Compound  System  Functional  Remark  Result
amorphous phase of In-Ga-Zn-O with 10:1:1 cation stoichiometry  hydroxyl's O at interstitial H (charge -1; with two electrons trapped on metals)  LAK ΔSCF on r2SCAN geometries  a learned potential made the glass; without the cell's charged background, about 0.2 eV higher per unit of positive charge; most sites may ionize in a larger cell; some sites aren't minima in HSE06; most sites include a lasting rearrangement of the glass; most sites are probably less stable than at charge +1  O 1s XPS binding-energy shift from the element's average in the defect-free film (mean over the 10 sites 3-fold coordinated by In) 1.53 eV
bare C54-phase TiSi2(001)  O atom (in C6MoO5; bonded to C; one of 4 alike) of reacted Mo(CO)6 (split into C6MoO5 (on Si and Ti) and O (on Si and Ti)), coverage 0.64 × 10¹⁴ cm⁻²  r2SCAN ΔSCF on r2SCAN+rVV10 geometries  not checked against measurements; the thin slab distorts; the surface is metastable, as it has a lower form; other products may be lower  core-level shift (CLS) of O 1s, after addition of the surface's pre-adsorption work function, with respect to O bound to C in the free hexacarbonylmolybdenum(0) molecule -3.47 eV; initial-state part of the O 1s shift (relative to O bonded to C in gaseous hexacarbonylmolybdenum, after adding the adsorbate-free surface's work function) -1.23 eV; final-state (screening) part of the O 1s shift (relative to O bonded to C in gaseous hexacarbonylmolybdenum, after adding the adsorbate-free surface's work function) -2.24 eV
Al2O3 on Al0.25Ga0.75N(0001)  O atom (bonded to 3 Al at 1.74 to 1.79 Å; 2.9 Å from the defect's centre; 1.2 Å into the amorphous Al2O3 from the interface at the N face (000-1) of Al0.25Ga0.75N) at an N dangling bond (backed by three Al) with S in place of the N (charge 0; 0.7 Å into the Al0.25Ga0.75N from the interface at the N face (000-1) of Al0.25Ga0.75N) in a stack  HSE06 ΔSCF  atoms' shifts narrowly missed their lab check; one small model of the interface; the glass has partly ordered  O 1s binding energy shift relative to the average inside the defect-free amorphous Al2O3 0.54 eV
amorphous In-Ga oxide (In:Ga = 1:2)  O atom (neighbours Ga at 1.85 Å (which has 4 O), Ga at 1.89 Å (5 O), Ga at 1.94 Å (5 O); 2.37 Å from the defect) at an O vacancy with one H 4.3 Å away (charge +1; as H on metal; the missing O was bonded to 1 In and 2 Ga; the metals nearest to the vacant site are Ga at 1.9 Å, In at 2.0 Å, Ga at 2.3 Å, In at 2.9 Å and Ga at 3.5 Å)  LAK ΔSCF on r2SCAN geometries  not checked against measurements; a learned potential made the glass; without the cell's charged background, about 0.2 eV higher per unit of positive charge  EB(O 1s) − ⟨EB(O 1s, defect-free film)⟩ -0.18 eV
GeO2/Ge(001)  O atom (bonded to 1 H at 1.00 Å and 2 Ge at 1.85 to 1.93 Å; bonded to the added H; 1.7 Å into the amorphous GeO2 from the interface) at interstitial H (charge +1; 1.7 Å into the amorphous GeO2 from the interface) in a stack  HSE06 ΔSCF  atoms' shifts narrowly missed their lab check; one small model of the interface  O 1s binding energy shift relative to the average inside the defect-free amorphous GeO2 2.00 eV
dimerized Si(100) (2×1) fully covered by OH/H pairs, one per dimer, with the OH groups in line along one side of the row  O atom (in a molecule with no bond to the surface; bonded to C; accepting 2 H bonds from O) of intact adsorbed benzaldehyde, coverage 0.85 × 10¹⁴ cm⁻²  PBEsol ΔSCF on r2SCAN+rVV10 geometries  not checked against measurements; the surface is metastable, as it has a lower form; at best metastable, as a reacted form is lower; less sure, as electrons probably drifted into a level that the hole pulls down  core-level O 1s binding-energy shift (relative to O bonded to C in gaseous benzaldehyde) -0.17 eV
a-Ga-Zn-O (cation ratio Ga:Zn = 2:1)  O atom (neighbours Ga at 1.86 Å (which has 4 O), Ga at 1.87 Å (4 O), Ga at 1.91 Å (4 O)), pristine structure from quench run 7  HSE06 ΔSCF on r2SCAN geometries  not checked against measurements; a learned potential made the glass  EB(O 1s) − ⟨EB(O 1s, defect-free film)⟩ 0.39 eV
Ga2O3 in the amorphous phase  O atom (neighbours Ga at 1.79 Å (which has 4 O), Ga at 1.88 Å (5 O), Ga at 1.99 Å (5 O); 1.44 Å from the defect) at an O vacancy (charge +2; the missing O was bonded to 3 Ga; nearest metals Ga at 1.6 Å, Ga at 2.1 Å, Ga at 2.2 Å, Ga at 3.1 Å and Ga at 3.3 Å)  r2SCAN ΔSCF  not checked against measurements; a learned potential made the glass; includes a lasting rearrangement of the glass; without the cell's charged background, about 0.2 eV higher per unit of positive charge  EB(O 1s) − ⟨EB(O 1s, defect-free film)⟩ 0.25 eV